compound, space group, method, bulk modulus B_0 [GPa]
Au₆CoPd, Fm3̄m, PBEsol, 173
yttrium fluoride, Cmcm, r2SCAN+rVV10, 123
Li₃O₄Ru, P2/c, r2SCAN, 100
AlAu₃O₄, P1̄, r2SCAN, 142
Co₄V, I4/m, r2SCAN, 197
CoMo₆Te₆, C2/m, r2SCAN+rVV10, 39
Mg₂O₈V₅, P4₂/mmc, r2SCAN+U, 189
CCr₆Ga₃N₂, P6₃/mcm, r2SCAN, 138
Mn2GaN, P63/mmc, r2SCAN, 81
OTi₄, Cmce, PBEsol, 146
BaGeMg, P4/nmm, r2SCAN, 35
half-Heusler BiLiMg, -, r2SCAN+rVV10, 36